First-principles data

When Cs2OsBr2F4 (space group No. 69) is calculated with r2SCAN+rVV10, the density-of-states mass of conduction electrons is 12 m_0, the effective density of states in the conduction band at room temperature is 1e+21 cm^-3, the CB1–CB2 separation within the CBM spin channel is 0.36 eV, the effective mass of a hole (m*_h) is 3.7 m_0, the density-of-states mass m_d* for holes is 4.4 m_0 and the N_v at room temperature is 2.3e+20 cm^-3.

We ran r2SCAN+rVV10 on Ba5Sn2Te2 (space group No. 64) and found that its nearest-neighbour Sn–Sn distance is 3.00 Å and its d_NN(Ba–Te) is 3.56 Å.